DFT results

* SrCaS6 (P-4, No. 81): r2SCAN+SOC average volume per atom 21.5 Å³/atom
* Zr2AgAl (P4/mmm, No. 123), +1% uniaxial strain along [110]: DFT-PBEsol lowest zone-center optical phonon frequency (negative if imaginary) 112.9 cm⁻¹